{"compound": "CaCu2O3", "space_group": "#59", "method": "r²SCAN", "bulk over shear modulus": 2.37, "longitudinal sound speed [km/s]": 4.86, "transverse sound speed [km/s]": 2.53, "mean sound speed [km/s]": 2.83, "Debye temperature [K]": 366, "minimum lattice thermal conductivity [W/(m K)]": 1.0}
{"compound": "BaMgSi", "space_group": "P4/nmm", "method": "r²SCAN", "sunlight absorbed by an opaque piece [%]": 56, "daylight through a 10 nm film [%]": 21, "width of hyperbolic range [eV]": 0.00, "mean interband ε2 from 800 to 2500 nm": 4.8}
{"compound": "CsV2SbO8", "space_group": "#147", "method": "r²SCAN", "field gradient Vzz (Cs) [×10²¹ V/m²]": 2.93, "field gradient's asymmetry (Cs)": 0.00, "quadrupole coupling size (Cs) [MHz]": 0.243, "highest NQR line (Cs) [MHz]": 0.052, "field gradient Vzz (V) [×10²¹ V/m²]": -2.03, "field gradient's asymmetry (V)": 0.00}
{"compound": "LaCuF6", "space_group": "#148", "method": "r²SCAN", "largest spin moment within a sphere [μB]": 1.23}
{"compound": "K3Bi3UTe8", "space_group": "#166", "method": "r2SCAN+rVV10", "mean Bader charge (K) [e]": 0.80, "mean Bader charge (Bi) [e]": 0.90, "mean Bader charge (U) [e]": 1.80, "mean Bader charge (Te) [e]": -0.86}
{"compound": "SBT (SrBi2Ta2O9)", "space_group": "#36", "method": "r2SCAN+rVV10", "formation energy [eV per atom]": -2.54}
{"compound": "CaBi2TiO6", "space_group": "#146", "method": "r²SCAN", "distance to the next valence band [eV]": 0.12}
{"compound": "Rh4Si3P", "space_group": "#6", "method": "r²SCAN", "nearest neighbours (Rh–P) [Å]": 2.34, "nearest neighbours (Rh–Si) [Å]": 2.38}
{"compound": "C13H13FN2O3", "space_group": "#2", "method": "r2SCAN+rVV10", "calculated band gap [eV]": 2.56}
{"compound": "YPd14Sb", "space_group": "P4/mmm", "method": "r²SCAN", "unscreened plasma energy of free electrons [eV]": 3.24, "least unscreened plasma energy over polarisations [eV]": 2.90, "plasmonic quality −ε1/ε2 at 633 nm": 0.45, "sunlight absorbed by an opaque piece [%]": 35, "daylight through a 10 nm film [%]": 26, "width of hyperbolic range [eV]": 0.00}
{"compound": "CaMn3N3", "space_group": "#11", "method": "r²SCAN", "largest spin moment within a sphere [μB]": 3.18}
{"compound": "HoCu2Si2", "space_group": "#139", "method": "r²SCAN", "volume [Å³ per atom]": 15.4}